Computed values

LaPtGe2Si (space group I4mm) / rev-vdW-DF2 / lowest zone-center optical phonon frequency (negative if imaginary): 83.32 cm⁻¹
epsilon-tantalum nitride (space group P-62m), external pressure of 4 GPa / DFT-r2SCAN / lowest zone-center optical phonon frequency (negative if imaginary): 151.0 cm⁻¹
Ta3Cu2 (space group I4/mmm), external pressure of 4 GPa / DFT-r2SCAN / lowest zone-center optical phonon frequency (negative if imaginary): 101.0 cm⁻¹
Heusler TaRu2Al / BLYP / lowest zone-center optical phonon frequency (negative if imaginary): 150.2 cm⁻¹